Computed values

With r2SCAN, we obtain for BaBiCuTe2Se (space group Cmc21) a density of 6.667 g/cm³, a mean distance to the nearest neighbour of 2.770 Å, a lattice constant a of 4.421 Å, a lattice constant b of 14.42 Å, a lattice constant c of 11.63 Å and a mean distance from the Bi site to its 6 nearest neighbours of 3.066 Å.